Computed values

reaction Ir(CH2CHCHCH2)Cp(g) + 47/2 N2O(g) → Ir(s) + 9 CO2(g) + 47/2 N2(g) + 11/2 H2O(g)
functional: ωB97M-V with measured sublimation enthalpies
remark: this method missed its lab check
298 K reaction enthalpy: -73.98 eV

the reaction MoF5(g) + 5/8 Si2H6(g) → Mo(s) + 5/4 SiF4(g) + 15/8 H2(g)
functional: ωB97M(2) with measured sublimation enthalpies
remark: the same calculation in ωB97M-V missed its lab check
298 K reaction enthalpy: -7.23 eV

reaction Ru(cymene)(tmm)(g) + 4 CH3CH2OH(g) → Ru(s) + 4 CH3CHO(g) + 7 C2H4(g), cymene: p-cymene, tmm: trimethylenemethane
functional: CCSD(T) with measured sublimation enthalpies
298 K reaction enthalpy: 5.08 eV

reaction Rh(MeCp)(chd)(g) + 6 (CH3)2NNH2(g) → Rh(s) + C6H6(g) + 6 CH3NCH2(g) + 6 HCN(g) + 21/2 H2(g), chd: 1,3-cyclohexadiene
functional: ωB97M-V with measured sublimation enthalpies
remark: this method missed its lab check
298 K reaction enthalpy: 7.57 eV